Calculated properties

r²SCAN predicts that chromium incorporated on the indium sublattice (Cr<sub>In</sub>) in Al<sub>3</sub>InP<sub>4</sub> (P-43m) (ordered alloy) has a d<sub>NN</sub>(Cr–P) at q = +1 of 2.33 Å, a chromium displacement from the lattice site in the +1 charge state of 0.02 Å, a d<sub>NN</sub>(Cr–P) at q = 0 of 2.38 Å, a chromium displacement from the lattice site in the 0 charge state of 0.10 Å, a d<sub>NN</sub>(Cr–P) at q = -1 of 2.41 Å and a chromium displacement from the lattice site in the -1 charge state of 0.00 Å. r²SCAN predicts that chromium incorporated on the indium sublattice (Cr<sub>In</sub>) in AlInP<sub>2</sub> (P-4m2) has a d<sub>NN</sub>(Cr–P) at q = -2 of 2.44 Å and a chromium displacement from the lattice site in the -2 charge state of 0.01 Å.